First-principles data

Crystal & Space group & System & Theory & Remark & Electronic DOS in a window of about ±0.2 eV centered on the Fermi energy [states/eV per atom] \\
\hline
V3W & Fm-3m & (110) surface, 6.4 Å film & HISS & - & 0.874 \\
In₃Te & P4/mmm & - & DFT-PBEsol & doubtful & 0.302 \\